Calculations on Sc4AsSe4 (space group I4/m) with LDA yield a theoretical band gap of 0.00 eV. With HSE06, we obtain for the AuScCaTe3(010) surface (space group P21/m) (10.3 Å film) an ionization potential of 4.83 eV. With r²SCANh, we obtain for the neutral point defect V_S in Ga4Se3S (space group Pmn21) (32-atom cell) a theoretical widest gap near the Fermi level of 0.950 eV and a theoretical gap between filled and empty levels of 0.950 eV. With HSE06, we obtain for the point defect Bi_Sb in RbFr2Sb (space group P63/mmc) (1 in 8) a theoretical widest gap near the Fermi level of 0.262 eV and a theoretical gap between filled and empty levels of 0.262 eV. Calculations on ZnCd2SSe2 (space group Cmc21) with Stillinger-Weber (force field) yield a volume of 24.9 Å³/atom. With r2SCAN, we obtain for the neutral point defect V_Hg in HgTl2SiTe4 (space group I-42m) (32-atom cell, from the pure elements) a formation energy of 1.76 eV. Calculations on the point defect Zr_Hf (site 4 of 5) in In3Hf12Mg (space group P4/mmm) (8.33% Zr) with HSE03 yield a density of states within about 0.4 eV of the Fermi level of 0.738 states/eV per atom. With r²SCAN+SOC, we obtain for the Zr6CN2(10-10) surface (space group P-31m) (9.8 Å film) (remark: doubtful: it includes the strain energy of another functional's geometry) a surface energy of 2.00 J/m2. Calculations on AuPdSc2 (space group P4/mmm) with PBEsol (remark: doubtful) yield a density of states within about 0.2 eV of the Fermi level of 0.719 states/eV per atom. Calculations on the point defect F_O in CrLa2CaO6 (space group R-3) (1 in 18) with r2SCAN yield a lattice constant a of 5.737 Å, a lattice constant c of 13.88 Å, a mean distance from the doped site to its nearest neighbour of 2.279 Å and a change in volume per atom of 1.899 %. With HSE06, we obtain for the Pd4CaP2(001) surface (space group P42/mnm) (9.2 Å film) (remark: doubtful: it includes the strain energy of another functional's geometry) a surface energy of 1.24 J/m2. With PBEsol, we obtain for the point defect Hf_Ta in A15 SnTa3 (1 in 24) a substitution energy of 0.00 eV. Calculations on SnCuAuAg (space group P21/m) with PET-OMAD-S (machine-learned potential) yield a lowest optical phonon at the zone centre (negative if imaginary) of 33.38 cm⁻¹. With HSE06, we obtain for the Sn2VBaF8(010) surface (space group P-1) (16.5 Å film) a theoretical band gap of 2.03 eV. With HSE06, we obtain for the Al5Pd4Co(101) surface (space group P4/mmm) (5.8 Å film) a theoretical band gap of 0.00 eV. With vdW-DF-cx, we obtain for Y8Nb4Ir16GaSi11 (space group Imm2) a density of states within about 0.4 eV of the Fermi level of 0.566 states/eV per atom. Calculations on the PtCo2(100) surface (space group C2/m) (7.7 Å film) with PBEsol yield a mean distance to the nearest neighbour of 2.471 Å, a distance between the film's outermost nuclei of 6.296 Å and a shortest distance between two atoms of 2.428 Å. Calculations on CuBaS2 (space group P4/mmm) with r2SCAN yield a lattice constant a of 4.719 Å, a lattice constant c of 4.353 Å, a density of 4.540 g/cm³, a mean distance to the nearest neighbour of 2.572 Å and a mean distance from S to its 2 nearest neighbours of 2.359 Å. With r2SCAN, we obtain for the point defect S_Se (site 2 of 2) in Ge3Se2Te (space group P3m1) (1 in 8) a theoretical widest gap near the Fermi level of 0.548 eV and a theoretical gap between filled and empty levels of 0.548 eV. Calculations on the Sn2CuAu(11-20) surface (space group R-3) (11.0 Å film) with HSE06 yield a theoretical band gap of 0.00 eV. With PBEsol, we obtain for the MoWGe2Si2(010) surface (space group Amm2) (9.2 Å film) a work function of 4.42 eV. With r²SCAN+D3(BJ), we obtain for the AgScTe2(001) surface (space group P-421m) (4.6 Å film) an electron affinity of 4.04 eV. Calculations on a neutral H interstitial in Ni6In2N (space group P4/mmm) (36-atom cell) with PBEsol yield a density of states within about 0.4 eV of the Fermi level of 0.701 states/eV per atom. With HSE06, we obtain for the beta-silver gallium oxide(100) surface (13.6 Å film) a theoretical smallest direct gap of 1.742 eV. Measurements on bulk AgGaO2 (β, cristobalite structure, Pna21) find a band gap of 2.18 eV. Calculations on the (110) surface of CsUAgSe3 (space group Cmcm) (12.1 Å film) with PBEsol yield a theoretical band gap of 0.00 eV. With PBEsol, we obtain for the A15 tungsten(311) surface (5.9 Å film) a surface energy of 3.89 J/m2. Experiment gives W (Im-3m) a mean surface energy of 2.8 J/m² (solid-vapor surface). With PBEsol, we obtain for a (100) film of BaCdBiF (about 9 Å thick (on the ordered crystal's own axes)) a lattice constant a of 4.630 Å, a lattice constant b of 9.645 Å, a mean distance to the nearest neighbour of 2.714 Å and a height between the outermost atoms of 7.426 Å. Calculations on the Hf5Te4(101) surface (space group I4/m) (10.5 Å film) with r²SCAN+D3(BJ) yield a density of states within about 0.2 eV of the Fermi level of 0.591 states/eV per atom. Calculations on the point defect Ge_Ga in GaTlO2 (space group C2/m) (1 in 6) with HSE06 yield a theoretical widest gap near the Fermi level of 1.811 eV and a theoretical gap between filled and empty levels of 0.000 eV. With DD-PBE0, we obtain for a neutral Se vacancy (site 7 of 7) in WMo3SSe7 (space group Pm) (24-atom cell) a theoretical widest gap near the Fermi level of 0.690 eV and a theoretical gap between filled and empty levels of 0.690 eV. With PET-OMat-S (machine-learned potential), we obtain for Hf2Zr2TaNb3Sn4 (space group C2) a shear modulus (Hill average) of 38.41 GPa, a Young's modulus (Hill average) of 104.5 GPa, a highest zone-centre vibration of the computed cell of 238.9 cm⁻¹, a Poisson's ratio (Hill average) of 0.361, a longitudinal speed of sound in a polycrystal of 4.290 km/s and a transverse speed of sound in a polycrystal of 2.002 km/s. Calculations on the point defect Sb_Sn in SnGe3 (space group I-42d) (1 in 8) with MS-B86bl (remark: doubtful: it includes the strain energy of another functional's geometry) yield a substitution energy of 0.51 eV.